First-principles data

Compound	Symmetry	System	Functional	Remark	Result	observed
γ′-AlNi3	Pm-3m	-	PBE	-	total magnetic moment per atom 0.18 μB/atom	saturation moment per atom 0.0563 μB (magnetization measurement)
Be4N12P6S	Cm	-	r2SCAN	-	total magnetic moment per atom 0.00 μB/atom	-
BaRu2P2	I4/mmm	-	PBE	-	E_f -0.96 eV per atom	-
FeSi53	F-43m	-	r2SCAN	-	density 2.35 g/cm³; ΔE vs. competing phases 62 meV/atom; atomization energy per atom 4.62 eV per atom; electronic DOS g(EF) 0.05 per eV per atom	-
Fe2Si7U3(010) surface	Cmmm	-	r2SCAN	-	E_surf 1.68 J/m^2	-
OsSb2	Pnnm	(110) surface	r2SCAN+rVV10	-	E_surf 1.65 J/m^2	-
As2KNi2	I4/mmm	-	PBE	-	E_f -0.39 eV per atom	-
CaMoNa4O6	Fddd	-	r2SCAN	-	volume 12.0 Å³ per atom	-
K2O3Zr	Cmcm	-	r2SCAN	-	total magnetic moment per atom 0.00 μB/atom	-
DyPt2Si2	I4/mmm	(103) surface	RPBE	-	adsorption energy of CH3 calculated with the RPBE functional 0.42 eV; adsorption energy of atomic carbon at the GGA-RPBE level 2.53 eV; ΔE_C* − ΔE_CH3* from RPBE 2.11 eV	-
AsLiO3(100) surface	C2/c	another cut	r2SCAN+rVV10	-	E_surf 1.10 J/m^2	-
K3BP2	Immm	-	r2SCAN+rVV10	-	calculated smallest direct gap 2.18 eV	-
Ca5Pd2Tl	I4/mcm	-	r2SCAN	-	density 4.57 g/cm³; ΔE vs. competing phases -31 meV/atom; atomization energy per atom 3.17 eV per atom; electronic DOS g(EF) 0.27 per eV per atom	-
AuCsI4O12	C2	-	PBEsol	-	E_f -0.50 eV per atom	-
four-coordinate vacancy with one La neighbor in the polar phase of HfO2 at a relative chemical potential Δμ(O) of −2 eV	-	-	our DFT code (r2SCAN, Freysoldt)	-	relaxation energy (1st e⁻) 1.09 eV; optical ionization energy of the first trapped electron 2.97 eV; U value of the defect 0.472 eV; EB 1.36 eV	-
B4Ba2Rh5	C2/m	-	r2SCAN	-	E_f -0.49 eV per atom	-
BaErFO2	Pnma	-	r2SCAN	-	volume 16.6 Å³ per atom	-
CuGd	Cmcm	-	r2SCAN	-	largest local moment 7.21 Bohr magnetons; saturation magnetization 0.00 T; magnitude of the spin polarisation of the Fermi-level density of states 0.0 %; energy advantage of parallel spin alignment over the best alternative arrangement -23 meV per magnetic atom	-
GeInRh2(001) surface	Pmmn	-	RPBE	-	adsorption energy of atomic hydrogen at the GGA-RPBE level -0.22 eV; adsorption energy of CH3 calculated with the RPBE functional 0.74 eV; ΔE_H* − ΔE_CH3* from RPBE -0.96 eV	-
AlO16Rh3V4	C2/m	silicon incorporated on the vanadium sublattice	r2SCAN, against HSE06's band edges	-	acceptor CTL w.r.t. VBM 1.14 eV; trap depth of the deepest defect level, relative to the nearest band edge 1.14 eV	-
CoGe	Pnma	-	r2SCAN	-	calculated smallest direct gap 0.21 eV	-
Cu8Ir	P-31m	-	r2SCAN	-	density 10.90 g/cm³; atomization energy per atom 4.21 eV per atom; electronic DOS g(EF) 0.44 per eV per atom	-
CoP	Pnma	(011) surface	RPBE	-	adsorption energy of atomic hydrogen at the GGA-RPBE level -0.08 eV; adsorption energy of atomic sulfur at the GGA-RPBE level -0.10 eV; ΔE_H* − ΔE_S* (RPBE) 0.02 eV	-
60 nm Ge with [Ga] = 2×10¹⁹ cm⁻³ on a background of [As] = 1×10¹⁶ cm⁻³ (anneal: 750 °C, 0.3 s)	-	-	VASP (r2SCAN) with the Fermi model	-	electrically active surface concentration 2.00 10¹⁹ cm⁻³	-
FeB-type CuY(101) surface	Pnma	-	r2SCAN	-	E_surf 1.22 J/m^2	-
GaIn3Sb4 deformed to −0.3% strain	-	-	HSE with spin-orbit coupling, exact exchange interpolated by composition	-	height of the lowest X or L conduction-band minimum 0.259 eV	-
Ba2BiSb2(010) surface	Immm	-	PBE	-	E_surf 0.35 J/m^2	-
LiRbSe	P4/nmm	-	r2SCAN+rVV10	-	density 3.65 g/cm³; ΔE vs. competing phases -52 meV/atom; atomization energy per atom 3.11 eV per atom	-
beryllium-doped c-GaN with a doping level of 10^15 cm⁻³, grown in 10^0 bar of hydrogen at 1000 °C (anion share 1) and post-annealed at 1000 °C	-	-	VASP (PBEsol with hybrid band edges)	hydrogen from H2 or its compound with the anion, whichever gives it the lower chemical potential	acceptor ionization energy 0.127 eV	-
Ba3Bi5Mg6Sb	P3m1	-	HSE06	-	calculated band gap 1.21 eV	-
Ti2Co2Ga10H	I4mm	no spin	r2SCAN	-	volume 14.1 Å³ per atom	-
Sn-doped Al31Ga16B1N48	-	-	HSE (32% exact exchange)	-	energy relative to the unstrained binaries 44 meV per cation	-